First-principles data

When WPd3 [Pmmn] is calculated with MS-PBEl, the N(E) within ~0.2 eV of E_F is 0.623 states/eV per atom.
When RbLiZnO2 [C2/m] is calculated with DFT-r2SCAN, the atomic volume is 13.6 Å³ per atom.
When the (11-20) surface plane of trigonal Cu2Al3 [P-3m1, trigonal] (8.2 Å film) is calculated with HISS (remark: doubtful: it includes the strain energy of another functional's geometry), the surface formation energy is 1.03 J m⁻².
We ran DFT-r2SCAN on Zn4SiGe3As8 [C2] and found that its E_form is -0.20 eV/atom.
We ran DFT-HSE06 on Ba2CuGe2O7 [P-421m] and found that its magnetization M is 0.08 μ_B/atom.
When Cu substituting for Ag in Ti4AgC3 [P63/mmc] (25% Cu) is calculated with DFT-PBEsol, the N(E) within ~0.4 eV of E_F is 0.464 states/eV per atom.
We ran SCAN+rVV10 on the (001) surface plane of monoclinic Pd7InSb2As2 [C2/m, monoclinic] (15.1 Å film) (remark: doubtful) and found that its N(E) within ~0.2 eV of E_F is 0.420 states/eV per atom.
We ran DFT-r2SCAN on a substitutional Ge impurity at the Ga site (14-fold site) in rhombohedral MnCo4Ga3 [R-3m, rhombohedral] (1 in 12) (remark: doubtful: the average over energy may be far from the value at the Fermi level itself, and can even change the other way) and found that its spin polarisation near the Fermi level is 15.14 %.